Compound  Symmetry  Case  Theory  Remark  Result
monoclinic ZrO2  -  complex of a La dopant on a Zr site and an Al dopant on a Zr site (La_Zr–Al_Zr), charge -1, spin 1/2, about C1 symmetry, nucleus: O with 1 O at 2.12 Å and 3 Zr at 2.13 to 2.17 Å, 2.12 Å from the atom with the most spin  DFT-HSE06  this charge is never the stable one  isotropic ¹⁷O hyperfine coupling a -74.0 MHz; axial ¹⁷O hyperfine coupling b (A∥ = a + 2b) -77.0 MHz; quadrupole coupling eQVzz/h of ¹⁷O -6.47 MHz; field-gradient asymmetry η 0.21; net spin on the atom (in its Voronoi cell) 0.468 electrons; net s spin on the atom (in its PAW sphere) 0.012 electrons
bixbyite In2O3  Ia-3  Cd on In's site, charge +1, spin 1, on the In site with 6 O at a mean 2.19 Å, about C2 symmetry, nucleus: O with 3 In at 2.16 to 2.19 Å and 1 Cd at 2.25 Å, 2.84 Å from the atom with the most spin, mean of 2 alike  DFT-HSE06  a lower, rearranged state exists  isotropic ¹⁷O hyperfine coupling a -6.00 MHz; axial ¹⁷O hyperfine coupling b (A∥ = a + 2b) -10.0 MHz; quadrupole coupling eQVzz/h of ¹⁷O -2.32 MHz; field-gradient asymmetry η 0.82; net spin on the atom (in its Voronoi cell) 0.120 electrons; net s spin on the atom (in its PAW sphere) 0.003 electrons
monoclinic HfO2  -  complex of a Li interstitial and a C dopant on an O site (Li_i–C_O), charge 0, spin 1/2, on the O site with 4 Hf at a mean 2.20 Å, about C1 symmetry, nucleus: O with 3 Hf at 2.04 to 2.15 Å, 2.9 Å from the atom with the most spin  DD-PBE0 on HSE06 geometries  -  isotropic ¹⁷O hyperfine coupling a -9.34 MHz; axial ¹⁷O hyperfine coupling b (A∥ = a + 2b) -4.71 MHz; net spin on the atom (in its Voronoi cell) 0.031 electrons
rutile GeO2  -  complex of a vacancy on the O sublattice and an Al dopant on a Ge site (V_O–Al_Ge), charge 0, spin 1/2, about C2v symmetry, nucleus: O with 3 Ge at 1.88 to 1.90 Å, 1.9 Å from the atom with the most spin, mean of 4 alike  DD-PBE0 on HSE06 geometries  this charge is never the stable one  isotropic ¹⁷O hyperfine coupling a -48.5 MHz; axial ¹⁷O hyperfine coupling b (A∥ = a + 2b) -4.96 MHz; quadrupole coupling eQVzz/h of ¹⁷O 8.01 MHz; net spin on the atom (in its Voronoi cell) 0.039 electrons
InGaZnO4  P2/m, No. 10  W dopant on a Ga site (W_Ga), Ga and Zn ordered in rows, charge +2, spin 1/2, about Cs symmetry, nucleus: O with 1 W at 1.86 Å and 2 Zn at 2.06 Å, 1.86 Å from the atom with the most spin  PBEsol on HSE06 geometries  sensitive to the k-mesh  isotropic ¹⁷O hyperfine coupling a -5.67 MHz; axial ¹⁷O hyperfine coupling b (A∥ = a + 2b) -9.36 MHz; quadrupole coupling eQVzz/h of ¹⁷O 3.99 MHz; net spin on the atom (in its Voronoi cell) 0.064 electrons
sapphire (Al2O3)  -  complex of a Ge dopant on an Al site and a F dopant on an O site (Ge_Al–F_O), charge -1, spin 1/2, about C1 symmetry, nucleus: O with 3 Al at 1.79 to 1.88 Å, 2.65 Å from the atom with the most spin  PBEsol on HSE06 geometries  this charge is never the stable one  isotropic ¹⁷O hyperfine coupling a -34.2 MHz; axial ¹⁷O hyperfine coupling b (A∥ = a + 2b) -4.79 MHz; quadrupole coupling eQVzz/h of ¹⁷O 2.77 MHz; net spin on the atom (in its Voronoi cell) 0.044 electrons
hafnon (HfSiO4)  -  complex of a N dopant on an O site and an Al dopant on a Si site (N_O–Al_Si), charge +1, spin 1/2, about C1 symmetry, nucleus: O with 1 N at 1.43 Å, 1 Si at 1.75 Å and 2 Hf at 2.42 to 2.43 Å, 1.43 Å from the atom with the most spin  r2SCAN on HSE06 geometries  this charge is never the stable one; in a test radical the isotropic part was over 25% off the all-electron value  isotropic ¹⁷O hyperfine coupling a -20.3 MHz; axial ¹⁷O hyperfine coupling b (A∥ = a + 2b) -10.8 MHz
rutile SnO2  P42/mnm, No. 136  complex of a N dopant on an O site and an Al dopant on a Sn site (N_O–Al_Sn), charge -1, spin 1/2, about C2v symmetry, nucleus: O with 3 Sn at 2.05 to 2.07 Å, 3.22 Å from the atom with the most spin, mean of 2 alike  DD-PBE0 on HSE06 geometries  -  isotropic ¹⁷O hyperfine coupling a 2.55 MHz; axial ¹⁷O hyperfine coupling b (A∥ = a + 2b) 0.32 MHz; quadrupole coupling eQVzz/h of ¹⁷O 6.32 MHz; net spin on the atom (in its Voronoi cell) -0.003 electrons
MgO  Fm-3m  Hf on Mg's site, charge +1, spin 1/2, about D4h symmetry, nucleus: O with 6 Mg at 2.08 to 2.11 Å, 4.71 Å from the atom with the most spin, mean of 8 alike  PBEsol on HSE06 geometries  not a gapped ground state in this method  isotropic ¹⁷O hyperfine coupling a -9.46 MHz; axial ¹⁷O hyperfine coupling b (A∥ = a + 2b) -0.17 MHz; quadrupole coupling eQVzz/h of ¹⁷O 0.08 MHz; net spin on the atom (in its Voronoi cell) 0.002 electrons
anatase TiO2  I41/amd  Ni on Ti's site, charge -2, spin 1, about D2d symmetry, nucleus: O with 2 Ti at 1.86 to 1.87 Å and 1 Ni at 2.09 Å, 2.09 Å from the atom with the most spin, mean of 2 alike  DD-PBE0 on HSE06 geometries  -  isotropic ¹⁷O hyperfine coupling a -18.3 MHz; axial ¹⁷O hyperfine coupling b (A∥ = a + 2b) -4.92 MHz; quadrupole coupling eQVzz/h of ¹⁷O 1.51 MHz; net spin on the atom (in its Voronoi cell) 0.050 electrons
wurtzite AlN  P63mc  O on N's site next to Ti on Al's site, charge +1, spin 1/2, about Cs symmetry, nucleus: O with 3 Al at 1.90 to 1.93 Å and 1 Ti at 2.10 Å, part of the defect, 2.1 Å from the atom with the most spin  r2SCAN on HSE06 geometries  in a test radical the isotropic part was over 25% off the all-electron value  isotropic ¹⁷O hyperfine coupling a -4.74 MHz; axial ¹⁷O hyperfine coupling b (A∥ = a + 2b) -3.47 MHz
cubic Y2O3  Ia-3  Ti on Y's site, charge +2, spin 1/2, on the Y site with 6 O at a mean 2.28 Å, about C1 symmetry, nucleus: O with 1 Ti at 1.96 Å and 3 Y at 2.39 to 2.53 Å, 2.94 Å from the atom with the most spin  DD-PBE0 on HSE06 geometries  -  isotropic ¹⁷O hyperfine coupling a -4.72 MHz; axial ¹⁷O hyperfine coupling b (A∥ = a + 2b) -6.20 MHz; quadrupole coupling eQVzz/h of ¹⁷O -0.95 MHz; net spin on the atom (in its Voronoi cell) 0.035 electrons
ordered Hf0.5Zr0.5O2  Pc, No. 7  complex of a F dopant on an O site and an Al dopant on a Hf site (F_O–Al_Hf), polar orthorhombic phase, Hf and Zr in alternate (001) planes, charge +1, spin 1/2, on the O site with 2 Hf and 1 Zr at a mean 2.11 Å, about C1 symmetry, nucleus: O with 2 Zr at 2.04 to 2.16 Å and 1 Hf at 2.05 Å, 2.7 Å from the atom with the most spin  DD-PBE0 on HSE06 geometries  a lower, rearranged state exists  isotropic ¹⁷O hyperfine coupling a -11.9 MHz; axial ¹⁷O hyperfine coupling b (A∥ = a + 2b) -7.61 MHz; quadrupole coupling eQVzz/h of ¹⁷O -1.50 MHz; net spin on the atom (in its Voronoi cell) 0.043 electrons
alpha-quartz SiO2  P3221, No. 154  complex of a Sn dopant on a Si site and an As dopant on a Si site (Sn_Si–As_Si), charge 0, spin 1/2, about C1 symmetry, nucleus: O with 1 Si at 1.63 Å and 1 As at 1.83 Å, 1.83 Å from the atom with the most spin  PBEsol on HSE06 geometries  this charge is never the stable one  isotropic ¹⁷O hyperfine coupling a -122 MHz; axial ¹⁷O hyperfine coupling b (A∥ = a + 2b) -35.3 MHz; quadrupole coupling eQVzz/h of ¹⁷O -5.69 MHz; net spin on the atom (in its Voronoi cell) 0.215 electrons
monoclinic Ga2O3  -  complex of a Mg dopant on a Ga site and an Al dopant on a Ga site (Mg_Ga–Al_Ga), charge 0, spin 1/2, on the Ga site with 6 O at a mean 2.00 Å and the Ga site with 6 O at a mean 2.00 Å, about C1 symmetry, nucleus: O with 3 Ga at 1.84 to 1.96 Å, 3.05 Å from the atom with the most spin  PBEsol on HSE06 geometries  -  isotropic ¹⁷O hyperfine coupling a -3.69 MHz; axial ¹⁷O hyperfine coupling b (A∥ = a + 2b) -7.07 MHz; quadrupole coupling eQVzz/h of ¹⁷O 4.24 MHz; net spin on the atom (in its Voronoi cell) 0.044 electrons
wurtzite ZnO  -  complex of a Na dopant on a Zn site and a Cu dopant on a Zn site (Na_Zn–Cu_Zn), charge -1, spin 1/2, about Cs symmetry, nucleus: O with 4 Zn at 1.97 to 1.99 Å, 4.92 Å from the atom with the most spin, mean of 2 alike  DFT-HSE06  -  isotropic ¹⁷O hyperfine coupling a -1.22 MHz; axial ¹⁷O hyperfine coupling b (A∥ = a + 2b) -0.40 MHz; quadrupole coupling eQVzz/h of ¹⁷O 0.17 MHz; field-gradient asymmetry η 0.42; net spin on the atom (in its Voronoi cell) 0.002 electrons; net p spin on the atom (in its PAW sphere) 0.002 electrons
hexagonal La2O3  -  complex of a Ge dopant on a La site and an Al dopant on a La site (Ge_La–Al_La), charge 0, spin 1/2, about C1 symmetry, nucleus: O with 5 La at 2.46 to 2.87 Å, 2.96 Å from the atom with the most spin  DD-PBE0 on HSE06 geometries  this charge is never the stable one  isotropic ¹⁷O hyperfine coupling a -18.3 MHz; axial ¹⁷O hyperfine coupling b (A∥ = a + 2b) -7.58 MHz; quadrupole coupling eQVzz/h of ¹⁷O 0.89 MHz; net spin on the atom (in its Voronoi cell) 0.053 electrons